{"compound": "TiAu4", "space_group": "I4/m, No. 87", "system": "(101)-oriented surface, 6.7 Å film", "method": "SOGGA", "D(E) averaged from about 0.2 eV below to about 0.2 eV above EF [states/eV per atom]": 0.694}